compound & symmetry & method & volume [Å³/atom] \\
\hline
NbMo & Amm2 & r²SCAN & 16.7 \\